Simulation summary

clean (110) surface of tungsten in comparison with amorphous SiO2 bearing 4.1 OH per square nanometer, initial uptake of HfCl4 after the inhibitor trimethoxy(propyl)silane (100 Pa; a full layer wherever it stays), precursor partial pressure 10 Pa | transition-state theory on rev-vdW-DF2//r2SCAN+rVV10 (no better than guessing on published processes) (remark: this method missed its lab check on sticking probabilities; first steps on ideal surfaces, not a film's selectivity; one patch of a glass that a learned potential made; the slab has a lower form; this approach missed its lab check on selectivity) | base-10 logarithm of the uptake rate on W(110) relative to SiO2 at 150 °C: 0.1